DFT results

With r²SCAN+rVV10, we obtain for C₁₇H₁₃BF₄N₂O₃ (P1̄) a mean Bader charge (C) of 0.33 e, a mean Bader charge (H) of 0.11 e, a mean Bader charge (B) of 2.52 e, a mean Bader charge (O) of -1.18 e, a mean Bader charge (N) of -1.26 e and a mean Bader charge (F) of -0.87 e.